Calculations on the decomposition of surface-bound CCHCHC to 2 surface-bound CHC fragments on aluminum/nickel-terminated NiAl(110) with optB88-vdW//rev-vdW-DF2 (remark: not checked against measurements) yield an energy of reaction with all species adsorbed separately of 0.31 eV.
With r2SCAN+rVV10, we obtain for a shorted parallel-plate capacitor made of (0001)-oriented WZ Al0.67Sc0.33N and (001)-oriented, aluminum-terminated RuAl electrodes (8 cation planes thick, ordered alloy with zigzag chains of the rarer cation, CsCl-type RuAl strained to fit the film, abrupt single-domain model, planes counted from the interface that the polarization points away from) (remark: not checked against measurements; the electrode is strained by up to 5.5%) a layer-resolved out-of-plane cation–anion polar shift (cation layer 7) of 0.49 Å and a layer-resolved out-of-plane cation–anion polar shift (cation layer 8) of 0.53 Å.